First-principles data

We ran r2SCAN on silver bismuth selenide (Ag3BiSe4) in P-43m and found that its K0 is 50 GPa.
We ran PET-OMat-S (machine-learned potential) on calcium selenide (Ca4Se3) in R-3m and found that its K0 is 34 GPa.
When manganese iridium oxide (MnIrO4) in P2_1 (on the lattice of MnCoO4) is calculated with rVV10, the K0 is 110 GPa.
We ran MACE-MPA-0 (machine-learned potential) on barium rhodium tungsten oxide (BaRhWO6) in P312 and found that its K0 is 74 GPa.